Formula, Case, Method, Remark, Result
am-SiO2 with a surface OH concentration of 4.1 per nm², "C atom (in a molecule with no bond to the surface; bonded to 3 H and Si; one of 3 alike) of intact adsorbed SiMe3(OMe), at a coverage of 0.69/nm²", r2SCAN on r2SCAN+rVV10 geometries, "one small patch, and a learned potential made the glass; the surface is metastable, as it has a lower form", "Bader effective charge of carbon in the ground state -0.76 e; final-state Bader charge of C, including the core-hole charge -1.41 e; core-hole-induced increase in the adsorbate's Bader electron count (overestimates CT) 0.04; peak-to-peak variation of the initial-state carbon 1s shift among like atoms 0.08 eV"
clean Mo(110), "C atom (in C4H12N2Sn; bonded to 3 H and N; one of 4 alike) of reacted Sn(NMe2)4 (split into C4H12N2Sn (on Mo) and 2 × C2H6N (on Mo)), at a coverage of 0.89/nm²", r2SCAN on r2SCAN+rVV10 geometries, other products may be lower, Bader effective charge of carbon in the ground state 0.38 e; peak-to-peak variation of the initial-state carbon 1s shift among like atoms 0.48 eV
"Si(100)-(2×1) with every dimer capped by one OH and one H, the OH groups aligned on one side of the row", "C atom (bonded to 3 H and Al; one of 2 alike) of intact adsorbed AlMe2(OiPr), at a coverage of 0.85/nm²", r2SCAN on r2SCAN+rVV10 geometries, -, "Bader effective charge of carbon in the ground state -0.67 e; final-state Bader charge of C, including the core-hole charge -1.36 e; core-hole-induced increase in the adsorbate's Bader electron count (overestimates CT) 0.09; peak-to-peak variation of the initial-state carbon 1s shift among like atoms 0.12 eV"
"TiN(111), with a full layer of O in the places of the next N, and H on one O in three", "C atom (bonded to 2 H, C and Ga; one of 3 alike) of intact adsorbed GaEt3, coverage 1.08 per nm²", r2SCAN on r2SCAN+rVV10 geometries, an idealized termination, Bader effective charge of carbon in the ground state -0.36 e
O(2×2)/Ru(0001) surface with hcp-site O at 1/4 ML coverage, "C atom (bonded to 3 H and C; one of 3 alike) of intact adsorbed GaEt3, at a coverage of 0.99/nm²", r2SCAN on r2SCAN+rVV10 geometries, "at best metastable, as a reacted form is lower", "Bader effective charge of carbon in the ground state 0.01 e; final-state Bader charge of C, including the core-hole charge -1.10 e; core-hole-induced increase in the adsorbate's Bader electron count (overestimates CT) 0.41"
pristine (0001) facet of α-phase Al2O3, "C atom (bonded to H and 2 C; one of 4 alike) of intact adsorbed benzotriazole, at a coverage of 0.73/nm²", r2SCAN on r2SCAN+rVV10 geometries, -, Bader effective charge of carbon in the ground state 0.06 e; peak-to-peak variation of the initial-state carbon 1s shift among like atoms 0.14 eV
"hydroxylated monoclinic ZrO2(-111), with 4.5 bridging OH per nm²", "C atom (bonded to H, N and C; one of 2 alike) of intact adsorbed pyridine, coverage 0.75 per nm²", r2SCAN on r2SCAN+rVV10 geometries, -, "Bader effective charge of carbon in the ground state 0.50 e; final-state Bader charge of C, including the core-hole charge -0.72 e; core-hole-induced increase in the adsorbate's Bader electron count (overestimates CT) 0.13; peak-to-peak variation of the initial-state carbon 1s shift among like atoms 0.17 eV"
"HfO2(001) (monoclinic, hydroxylated, bridging OH at 7.6 nm⁻²)", "C atom (in C9H24HfN3; bonded to 3 H and N; one of 3 alike) of the adsorbed product of the step O-H* + Hf(NEtMe)4 → O-Hf(NEtMe)3* + HNEtMe, at a coverage of 0.95/nm²", r2SCAN on r2SCAN+rVV10 geometries, the product may have lower forms, "Bader effective charge of carbon in the ground state 0.39 e; final-state Bader charge of C, including the core-hole charge -0.79 e; core-hole-induced increase in the adsorbate's Bader electron count (overestimates CT) 0.15; peak-to-peak variation of the initial-state carbon 1s shift among like atoms 0.11 eV"
clean Rh(111), "C atom (bonded to F and 2 C, and to Rh of the surface; one of 2 alike) of intact adsorbed hexafluorobutadiene, at a coverage of 1.01/nm²", r2SCAN on r2SCAN+rVV10 geometries, -, "Bader effective charge of carbon in the ground state 0.52 e; final-state Bader charge of C, including the core-hole charge -0.38 e; core-hole-induced increase in the adsorbate's Bader electron count (overestimates CT) 0.98"
clean (110)-oriented NiAl surface, "C atom (bonded to 2 H, N and C; one of 2 alike) of intact adsorbed HNEt2, at a coverage of 1.08/nm²", r2SCAN on r2SCAN+rVV10 geometries, the hole is probably overscreened in this small cell, "final-state Bader charge of C, including the core-hole charge -0.78 e; core-hole-induced increase in the adsorbate's Bader electron count (overestimates CT) 0.33"
clean (110)-oriented RuAl surface, "C atom (bonded to 3 H and Al) of intact adsorbed AlMe2(OiPr), at a coverage of 1.00/nm²", r2SCAN on r2SCAN+rVV10 geometries, "at best metastable, as a reacted form is lower", "Bader effective charge of carbon in the ground state -0.70 e; final-state Bader charge of C, including the core-hole charge -1.35 e; core-hole-induced increase in the adsorbate's Bader electron count (overestimates CT) 0.52"